Calculated properties

CuAs2O4 (space group P42/mbc), +1.5% biaxial strain in the (110) plane, other dimensions held
functional: r2SCAN+D3(BJ)
remark: doubtful
CBM effective mass: 3.96 m_0

Pb2SnS2Te (space group P-3m1, trigonal)
functional: TPSS
calculated E_g (direct): 0.241 eV

Ba2SrV2O8 (space group R-3m, rhombohedral)
functional: r²SCAN
calculated E_g (direct): 4.296 eV

Pb3Si6C (space group Imm2)
functional: HSE06
calculated energy band gap: 0.00 eV